Crystal  Space group  Theory  Bulk elastic modulus [GPa]
Y2Te2S  Fddd  r2SCAN+rVV10  43